Simulation summary

Task: estimate the revPBE result for Ge2SbAsTe5 (P3m1) (remark: doubtful: the gap is so narrow that the bands may be inverted).
Answer: mean electron effective mass 0.11 electron masses

Q: What does PBE+D3 give for a sheet of SnS2 (+1% biaxial strain in its plane)?
A: The mean electron effective mass is 0.36 electron masses.

Q: What does DFT (LDA) give for SnCdGe2O7 (C2) (-0.8% biaxial strain in the (001) plane)?
A: The mean electron effective mass is 0.24 electron masses.

Task: estimate the DFT-PBEsol result for SnSeO4 (C2/c) (remark: doubtful).
Answer: mean electron effective mass 0.71 electron masses

Q: What does GLLB-SC give for orthorhombic germanium monosulfide (Pnma) (-1% uniaxial strain along [001])?
A: The mean electron effective mass is 0.28 electron masses.

Q: What does GLLB-SC give for GeSi3O8 (Cmmm) (+0.8% biaxial strain in the (001) plane)?
A: The mean electron effective mass is 0.47 electron masses.

Task: estimate the LAK result for TiHfSn2O6 (Amm2) (remark: doubtful).
Answer: mean electron effective mass 1.24 electron masses

Q: What does DFT (r2SCAN) give for cubic perovskite RbMgF3 (Pm-3m)?
A: The mean electron effective mass is 0.47 electron masses.

Q: What does SCAN give for Al2NP (P-6m2)?
A: The mean electron effective mass is 0.15 electron masses.

Q: What does DFT (LDA) give for ZnPbMg2Te4 (R3m) (on the lattice of Mg2HgZnTe4)?
A: The mean electron effective mass is 0.19 electron masses.

Q: What does DFT-PBE give for 2H-silver indium oxide (P6_3/mmc) (-3% biaxial strain in the (0001) plane, other dimensions held) (remark: doubtful: the differences between the cells may be largely numerical noise or rounding)?
A: The mean electron effective mass is 0.29 electron masses.

Task: estimate the DFT (r2SCAN) result for ThTi2O6 (thorium titanate) (C2/m) (remark: doubtful).
Answer: mean electron effective mass 1.92 electron masses